First-principles data

r²SCAN+rVV10 predicts that AlMe2(OiPr) adsorbed on bare monoclinic ZrO2(-111) (adsorbed without dissociation, 0.75/nm²) (remark: not checked against measurements; counts from the monomer, though the vapour can be largely dimers) has an adsorption energy (negative if bound) of -3.37 eV.
r²SCAN + Boltzmann transport with a constant mean free path gives LaPt (Cmcm, no. 63) (relaxed using the r2SCAN functional, a the shortest axis and b the longest) (remark: this method missed its lab check) an ordinary low-field Hall coefficient R_H for B ∥ a at 295 K (negative for electrons) of -1.94 ×10⁻¹⁰ m³/C, an ordinary R_H at 295 K (H ∥ b, low-field limit, negative if electron-like) of -0.475 ×10⁻¹⁰ m³/C, a 295 K low-field ordinary Hall coefficient (B along c, electrons negative, holes positive) of -0.659 ×10⁻¹⁰ m³/C and a direction-averaged ordinary low-field Hall coefficient R_H at 295 K (negative for electrons) of -1.02 ×10⁻¹⁰ m³/C.
ωB97M-V without VV10//ωB97X-D3(BJ) gives gaseous RhCp(NCMe) (name: (acetonitrile)(cyclopentadienyl)rhodium) (remark: not checked against measurements) an isotropic static electronic polarizability of 19.6 Å3.
DFT (r2SCAN) predicts that an In atom (bonded to 6 O; 2.59 Å from the defect) at interstitial H (charge +1; as a hydroxyl; nearest metals Ga at 2.3 Å, In at 2.6 Å, Ga at 2.6 Å, Zn at 2.7 Å and Ga at 2.9 Å) in amorphous InGaZnO₄ (a-InGaZnO₄) (remark: not checked against measurements; a learned potential made the glass; without the cell's charged background, about 0.2 eV higher per unit of positive charge; with the core hole its sign may differ) has an initial-state In 1s core-level binding energy shift relative to the In average in the defect-free film of 0.24 eV and an initial-state indium 1s core-electron binding energy minus that of the same atom without the defect of 0.26 eV.
CCSD(T)//ωB97X-D3(BJ) gives the gas-phase dissociative ionization e⁻ + CH2Ph → Ph + CH2⁺ + 2 e⁻ (parent molecule: benzyl radical) (remark: not checked against measurements) a reaction threshold energy from thermochemistry at 0 K of 15.57 eV.
ωB97M-V//ωB97X-D3(BJ) predicts that the gas-phase dissociation BMeI2⁻ → BMeI⁻ + I (remark: not checked against measurements) has a ΔE of dissociation at 0 K of 3.07 eV.
ωB97M-V//r²SCAN+rVV10 predicts that EtOH adsorbed on Si(100)-(2×1), with one H on each dimer atom (adsorbed without dissociation, 0.85/nm²) (remark: not checked against measurements) has an adsorption energy (negative if bound) of -0.39 eV.
r²SCAN+rVV10 predicts that a Br atom (bonded to 2 Ni and Al of the surface) of reacted SiBr4 (split into Br3Si (on Al and Ni) and Br (on Al and Ni)) on bare (110) face of NiAl (adsorbed at a surface density of 1.08 × 10¹⁴ per cm²) (remark: other products may be lower) has a minimum Br–Ni bond distance to the substrate of 2.52 angstrom, a longest adsorbate–surface Br–Ni bond of 2.55 angstrom, a Br(adsorbate)-Al(surface) bond distance of 2.53 angstrom and a z coordinate relative to the highest non-hydrogen atom of the slab without adsorbate of 1.9 angstrom.
PBEsol + transition-state theory with r²SCAN vibrations gives dinickel silicide (Pnma, no. 62) (0.2 atomic percent excess nickel) (remark: the same calculation in r2SCAN missed its lab check on diffusion in compounds; a lower path may exist) a -d ln D/d(1/k_BT) at 300 °C, D being the net-transport (not tracer) diffusivity of Si along a of 2.64 eV, a log10 of the mass-transport (non-tracer) diffusion coefficient of Si along the a axis in cm²/s at 100 °C of -38.3, a log10 of the mass-transport (non-tracer) diffusion coefficient of Si along the a axis in cm²/s at 300 °C of -25.9 and a log10 of the mass-transport (non-tracer) diffusion coefficient of Si along the a axis in cm²/s at 400 °C of -22.5.
hybrid DFT (HSE06) predicts that a H-for-Se substitution (HSe) in orthorhombic germanium(II) selenide (remark: this method missed its lab check) has an ε(1+/1-) − E_v of 0.77 eV and an E_c − ε(1+/1-) of 0.60 eV.
r²SCAN with HSE06 band edges predicts that a Hf-for-Mg substitution (HfMg) in magnesium aluminium oxide spinel (at the chemical-potential limit giving the lowest formation energy, Δμ(Hf) = -0.85 eV, Δμ(Mg) = -0.96 eV (elemental references)) (remark: not checked against measurements) has a formation energy (charge +2, Fermi level at VBM) of -7.32 eV, a formation energy (charge +1, Fermi level at VBM) of -1.41 eV, a formation energy (charge 0, Fermi level at VBM) of 5.38 eV and a midgap formation energy of -0.14 eV.
optB88-vdW//rev-vdW-DF2 predicts that the reaction NBN* → BN* + N* on Ir(111) (remark: not checked against measurements) has a reaction energy E_rxn, non-interacting separate adsorbates of -0.38 eV.
rev-vdW-DF2 gives Cl-precovered (5.5 nm⁻²), Al-terminated θ-CuAl₂(001) with adsorbed HCl (A = 1.46 nm²) (remark: this method missed its lab check on clean surfaces; an adsorbed state may be short-lived) an adsorption energy E_ads (negative = bound) of -0.36 eV.
r²SCAN+rVV10 gives the reaction O-H* + SiPh(OMe)3 → O-SiPh(OMe)2* + MeOH (SiPh(OMe)3 = trimethoxy(phenyl)silane) on amorphous HfO₂ with 6.7 OH per 100 Å² of surface (supercell area of 1.19 nm²) (remark: not checked against measurements; one patch of a glass that a learned potential made) a final-state energy with products adsorbed, relative to reactants at infinite separation of -1.34 eV, a ΔE_rxn (separated reactants → separated products) of -0.68 eV and a by-product desorption energy of 0.66 eV.
HSE06 on r²SCAN geometries predicts that an In atom (neighbours O at 2.08, 2.13, 2.14, 2.17, 2.23 and 2.27 Å; nearest metal Ga at 2.98 Å; 3.66 Å from the defect) at an O vacancy (charge +2; the missing O was bonded to 2 In and 1 Ga; nearest metals In at 2.1 Å, In at 2.4 Å, Ga at 2.6 Å, Ga at 3.6 Å and In at 3.7 Å) in indium gallium oxide (amorphous, 1 In per 1 Ga) (remark: such values missed their lab check, which had only other elements; a learned potential made the glass; includes a lasting rearrangement of the glass) has a ¹¹⁵In quadrupolar coupling constant C_Q of -149 MHz and an electric field gradient asymmetry parameter of 0.41.
hybrid DFT (HSE06) predicts that a Pd-for-Ga substitution (PdGa) in beta-gallium sesquioxide (4i lattice site, nearest-neighbour shell of 6 O atoms, mean separation 2.00 Å) (remark: this charge state isn't settled) has a nearest-neighbour Pd–O distance, charge state +1 of 1.97 angstrom, a Pd dopant offset from the lattice site at q = +1 of 0.09 angstrom, a nearest-neighbour Pd–O distance, charge state 0 of 1.97 angstrom, a Pd dopant offset from the lattice site at q = 0 of 0.07 angstrom, a nearest-neighbour Pd–O distance, charge state -1 of 2.11 angstrom and a Pd dopant offset from the lattice site at q = -1 of 0.02 angstrom.
DFT (LDA) gives the tetragonal polymorph of Hf₀.₅Zr₀.₅O₂ (P42/nmc) (ε_xx = ε_yy = -1% referred to the polar phase's (011) plane, this phase's own lowest-energy orientation, one SQS realization, Hf₁₆Zr₁₆O₆₄) (remark: the same calculation in r2SCAN+rVV10 missed its lab check; functionals disagree widely) a mean static k value at fixed strain of 52.0, a strain-clamped static relative permittivity normal to the film, fourfold axis perpendicular to the film normal of 89.5, a lowest principal low-frequency permittivity at constant strain, electronic plus ionic of 19.0, a middle principal static relative permittivity at fixed strain of 47.5 and a greatest principal value of the static relative permittivity tensor at zero strain change of 89.5.
r²SCAN+rVV10 gives the reaction Si-F + HBr → Si-Br + HF of one molecule with one Si-F bond in fluorosilicate glass (SiOF) with 7% F (modelled as Si36F8O68) (lowest found in a search over such bonds) (remark: this method missed its lab check on reaction energies; the glass is a bond-switching model) an overall reaction energy from the separated molecule and glass to the reacted glass and gaseous by-product (negative if exothermic) of 0.49 eV.
PBEsol on r²SCAN geometries predicts that 1/3[11̄00](0001) slip in beryllium monoxide (P6₃mc, no. 186) (glide set, ε_∥ = +2% (biaxial, in the slip plane, tension positive)) (remark: not checked against measurements) has an unstable SFE with out-of-plane relaxation only of 1478 mJ/m² and a γ-surface energy at the full slip vector, atoms relaxed only perpendicular to the slip plane of 95.0 mJ/m².
rev-vdW-DF2 gives the band of the antisymmetric C-H stretch of CH3 bonded to C (the higher in wavenumber of 2 such; 2 modes per cell) at the reacting site after the step O-H* + Hf(MeCp)2Me(OMe) → O-Hf(MeCp)2(OMe)* + CH4 on SiO₂(101) (α-cristobalite, 4.9 single silanols/nm²) (simulation cell of 1.6 nm²) (remark: such values missed their lab check in r2SCAN+rVV10; the product may have lower forms) an intensity-weighted average harmonic wavenumber of 3051 1/cm.
rev-vdW-DF2//r²SCAN+rVV10 predicts that Zr(NEtMe)4 adsorbed on a free monolayer of MoS2 (adsorbed without dissociation, 0.72/nm²) (remark: not checked against measurements) has an adsorption energy (negative if bound) of -0.86 eV.
DFT-PBEsol gives wurtzite Al₀.₆₇Sc₀.₃₃N containing 16.7 at.% gadolinium relative to total cations (stress-free, Al₂₄Sc₁₆Gd₈N₄₈ SQS supercell, one configuration, monodomain) (remark: not checked against measurements) an elastic stiffness C11 of 239 GPa, an elastic stiffness C12 of 143 GPa, an elastic stiffness C13 of 126 GPa, an elastic stiffness C33 of 158 GPa and an elastic stiffness C44 of 86 GPa.
r²SCAN+rVV10 gives V_O near the Si₄O₅N₂/Si(001) interface (1.9 Å into the amorphous Si4O5N2 from interface 1, total charge 0, reaction: among the atoms of Si-Si + H2O, a step that breaks Si-Si and O-H and forms Si-H and Si-H) (remark: one path at one site in one model; a more direct path may be much lower; not checked against measurements) a forward activation energy of 0.84 eV and an activation energy of the reverse reaction of 0.68 eV.
LDA on r²SCAN geometries predicts that the (111) ISF in carbon (Fd3̄m, no. 227) (2% biaxial compressive strain in the plane) (remark: not checked against measurements) has a planar fault energy of 150 mJ/m².
rev-vdW-DF2 predicts that Mo₄F₂₀ in the solid state (crystalline molecular solid, C2/m symmetry, primitive-cell Z = 1) (remark: the crystal's vibrations may need more k-points) has a lowest optical phonon frequency at q = 0 of 38 1/cm.
CCSD(T)//ωB97X-D3(BJ) gives O atom loss from gaseous MoO(NH₂)₂ to form Mo(NH₂)₂ (remark: not checked against measurements; some of this molecule's thresholds have a large triples correction; a ground state's spin is unsure) a BDE at 0 K of 6.73 eV.
RPBE predicts that an individual Mo adatom on a one-atom-thick Ta overlayer lattice-matched to its Mo(110) substrate (remark: the same calculation in r2SCAN+rVV10 missed its lab check on metal adatoms; the added element's arrangement is assumed) has an adatom adsorption energy, E_ads = E(slab+atom) − E(slab) − E(atom) of -4.171 eV.
scalar-relativistic r²SCAN gives an isolated pair of neutral Be and Mo atoms (lowest electronic state found, head-on collision, by centre-of-mass energy) (remark: not checked against measurements) an apsis of the collision at 1000 eV of 0.3529 angstrom and an apsis of the collision at 3000 eV of 0.211 angstrom.
ωB97M-V//ωB97X-D3(BJ) predicts that the gas-phase reaction InCl(OH)₂⁻ → InCl(OH)⁻ + OH (remark: not checked against measurements) has a ΔE of dissociation at 0 K of 2.27 eV.
harmonic transition-state theory on RPBE//rev-vdW-DF2 predicts that the reaction of adsorbed RuOF₄ with adsorbed AlH₂ to form adsorbed RuOF₃ and AlH₂F on Ru(0001) (remark: further bonds break past the saddle) has a log₁₀(k_−1/s⁻¹), reverse step, per site with θ = 1 for each reacting adsorbate, T = 300 °C of -9.7.
scalar-relativistic PBE0 predicts that a neutral He atom interacting with a neutral Si atom in vacuum (lowest-energy state found, with respect to the isolated atoms) (remark: not checked against measurements) has a V(r = 2 Å) of 0.189 eV, a V(r = 2.2 Å) of 0.085 eV, a V(r = 2.4 Å) of 0.032 eV and a V(r = 2.6 Å) of 0.007 eV.
ωB97M-V//PBE0-D3(BJ) gives the gas-phase reaction Ge(NMe2)2 → GeH(NMe2) + MeN=CH2 (remark: not checked against measurements) an enthalpy of activation, ΔH‡, at T = 298 K for one step of 156.7 kJ/mol, a one-step free-energy barrier, ΔG‡, at T = 298 K and p = 1 bar of 155 kJ/mol, a one-step free-energy barrier, ΔG‡, at T = 500 K and p = 1 bar of 154 kJ/mol and a one-step free-energy barrier, ΔG‡, at T = 700 K and p = 1 bar of 153 kJ/mol.